hydroxylated monoclinic HfO2(-111), with 2.3 terminal OH and 2.3 bridging OH per nm², surface Hf atom (bonded to 6 O, and to O of the adsorbate; 1.9 Å below the adsorbate-free surface's top heavy atom; one of 2 alike) beside the adsorbed product of the step W(CO)6 → W(CO)5* + CO, coverage 0.76 per nm² / PBEsol ΔSCF on r²SCAN+rVV10 geometries (remark: its lab check passed, but had no case like this; its calibration, in a metal, may not carry over; the product may have lower forms; less sure for a transition metal in a compound) / core-level Hf 4f7/2 binding energy (from the vacuum level of the adsorbate-free surface, calibrated to one measured line): 21.13 eV